{"compound": "Ca2PbO4", "space_group": "Pbam", "system": "at 300 K", "method": "r²SCAN", "100 × F_cubic/F_harmonic at classical thermal displacements": 18, "Γ_4ph as a percentage of Γ_total for heat-carrying phonons": 7, "percentage of lattice thermal conductivity from wave-like tunnelling": 5}